{"formula": "hexagonal Sb2VZr6", "sg": "P-62m, no. 189", "xc": "DFT (PBEsol)", "elastic stiffness c33 [GPa]": 149.9, "elastic stiffness c44 [GPa]": 75.07, "Poisson's ratio from the Hill-averaged bulk and shear moduli": 0.307, "isotropic aggregate V_P [km/s]": 5.004, "isotropic aggregate V_S [km/s]": 2.639, "Debye characteristic temperature from elastic data [K]": 318.0}
{"formula": "monoclinic Bi4S7Sn", "sg": "Cm, no. 8", "case": "ε_[100] = -3%, uniaxial", "xc": "hybrid DFT (HSE06)", "mean atomic volume [Å3/atom]": 26}